Hf2ZrTiO8 in P-42m, #111
functional: PBE
remark: doubtful: the cell and its end members may not have kept one structure
excess enthalpy over a mechanical mixture of Pban HfZrO4 and Pban HfTiO4: -7.183 meV/atom